First-principles data

Calculations on a neutral V_Mg center (site 2 of 3) in Mg₃Zr₂Ga₃ (Pmmm) (supercell of 32 atoms) with r²SCAN yield a density of states within about 0.4 eV of the Fermi energy of 0.344 states/eV per atom. Calculations on a neutral Cuᵢ center in Ca₂CuN₂ (I4/mmm) (supercell of 25 atoms) with r²SCAN yield a density of states within about 0.4 eV of the Fermi energy of 0.549 states/eV per atom. Calculations on TaNi₄Al₅ (P4/mmm) with SevenNet-l3i5 (machine-learned potential) yield an enthalpy of formation of -0.59 eV/atom. With r²SCAN, we obtain for a neutral V_O center (site 3 of 8) in Ti₃SiO₈ (Cm) (pure-element reservoirs, 36-atom supercell) (remark: doubtful) an energy of formation of 6.01 eV.